DFT results

According to r2SCAN ΔSCF, a tungsten atom occupying a gallium lattice site in GaInO4Zn (P2/m, no. 10) (Ga and Zn ordered in rows, charge +3, atom: O with 1 W at 1.79 Å and 2 Zn at 2.11 Å, 1.8 Å from the defect) (remark: such values missed their lab check) has an O 1s core-level shift relative to the same site in the perfect crystal of 2.46 eV, an O 1s core-level binding energy shift relative to the average over O sites in the perfect crystal of 2.53 eV, an O 1s initial-state CLS vs. the equivalent site in defect-free bulk of 2.77 eV and a screening contribution to the O 1s binding-energy shift with respect to the corresponding site in the pristine crystal of -0.31 eV.
At the HSE06 ΔSCF on r2SCAN+rVV10 geometries level, an O atom (in C3H9HfO3; bonded to C and Hf; accepting an H bond from O; one of 2 alike) of reacted Hf(OMe)4 (split into C3H9HfO3 (on O and Si) and CH3O (on Si)) on dried amorphous SiO2, with strained, exposed Si and 1.4 free OH per nm² (coverage 0.69 per nm²) (remark: not checked against measurements; one small patch, and a learned potential made the glass; the surface is metastable, as it has a lower form; other products may be lower) shows an O 1s binding energy shift relative to O bonded to C and Hf in gas-phase Hf(OMe)4 of -0.34 eV.